Calculated properties

According to r2SCAN+rVV10, a film of LuPd(110) on lutetium pyrosilicate (010), lattice match 4 (remark: this method failed a lab check: work of separation) has a work of separation per unit area of 1.49 J/m².
At the r2SCAN+rVV10 level, a film of LaCd(100) on barium zirconate (100) (remark: this method failed a lab check: work of separation) shows a work of separation per unit area of 1.99 J/m².